DFT results

transition-state theory on optB88-vdW//r2SCAN+rVV10 (no better than guessing on published processes) predicts that the initial uptake of tetrakis(dimethylamido)hafnium after the inhibitor (dimethylamino)trimethylsilane (100 Pa; a full layer wherever it stays) on bare W(110) versus 4H-SiC(0001), with one OH on each top Si atom (precursor at 10 Pa) (remark: r2SCAN+rVV10 missed its lab check on sticking probabilities; first steps on ideal surfaces, not a film's selectivity; this approach missed its lab check on selectivity; uptake on W(110) may be too high; uptake on hydroxylated SiC may be too high) has a log10 of the uptake rate ratio, W(110) versus hydroxyl-terminated SiC, 150 °C of -11.0, a log10 of the uptake rate ratio, W(110) versus hydroxyl-terminated SiC, 250 °C of -10.9 and a log10 of the uptake rate ratio, W(110) versus hydroxyl-terminated SiC, 350 °C of -9.9.